DFT results

crystal & space group & functional & remark & relative total energy (P42/mnm phase taken as zero) [meV/atom] \\
\hline
cubic zinc monoxide & F$\bar{4}$3m & PBEsol & doubtful: it includes the strain energy of another functional's geometry & -24.09 \\